* gaseous MnBr(CO)5⁻, doublet, anion of: bromopentacarbonylmanganese: ωB97X-D3(BJ) max. bond angle C-Mn-C 163 degrees